amorphous InGaZnO4 with 6.9 OH groups/nm², O atom (in C6H14O2Ti; bonded to C and Ti; one of 2 alike) of the adsorbed product of the step O-H* + O-Ti(OiPr)3* → (O)2Ti(OiPr)2* + iPrOH (earlier: Ti(OiPr)4 binds at O-H and loses OiPr as iPrOH), at a coverage of 0.86/nm² by r2SCAN ΔSCF on r2SCAN+rVV10 geometries (remark: not checked against measurements; one small patch, and a learned potential made the glass; the surface is metastable, as it has a lower form; the product may have lower forms) -> O 1s BE shift vs. O bound to C and Ti in TTIP vapor -0.53 eV, initial-state part of the O 1s shift (relative to O bonded to C and Ti in gaseous Ti(OiPr)4) 0.18 eV, final-state (screening) part of the O 1s shift (relative to O bonded to C and Ti in gaseous Ti(OiPr)4) -0.71 eV
In-Ga-Zn oxide (amorphous, 3:2:1 metal atomic ratio), Ga atom (bonded to 5 O; 3.39 Å from the defect) at an O vacancy (charge 0; the missing O was bonded to 1 In and 2 Ga; nearest metals Ga at 1.5 Å, In at 1.9 Å, Ga at 2.2 Å, Ga at 3.4 Å and Ga at 3.5 Å) by LAK on r2SCAN geometries (remark: such values missed their lab check; a learned potential made the glass; the sign means little, as η is near 1) -> C_Q(⁷¹Ga) 17.1 MHz